a-In–Ga–Zn–O with cation ratio In:Ga:Zn = 3:1:1, O atom (bonded to 2 In and 1 Zn at 1.87 to 2.11 Å), defect-free, quenched sample 3; HSE06 on r²SCAN geometries (remark: such values missed their lab check; a learned potential made the glass); quadrupole coupling C_Q of ¹⁷O 5.44 MHz
gas-phase DEA pathway of Nb(SH)₅ with Nb(SH)₄⁻ as the ionic fragment and SH as the neutral fragment; ωB97M-V//ωB97X-D3(BJ) (remark: not checked against measurements; far from the other functionals; a ground state's spin is unsure); thermochemical threshold energy at 0 K -0.13 eV
body-centered cubic Mo, Ge_Mo defect; RPBE (remark: the same calculation in PBEsol missed its lab check); isotropic principal value of the elastic dipole (positive if it expands the crystal) -2.0 eV
α-cristobalite SiO₂ (101) with silanol number αOH = 4.9 nm⁻² (single silanols), F atom (in a molecule with no bond to the surface; bonded to H; accepting 2 H bonds from O, donating an H bond to O) of intact adsorbed HF, coverage 0.61 per nm²; r²SCAN ΔSCF on r²SCAN+rVV10 geometries (remark: its lab check passed, but had no case like this); core-level F 1s binding energy (from the vacuum level of the adsorbate-free surface, calibrated to one measured line) 692.52 eV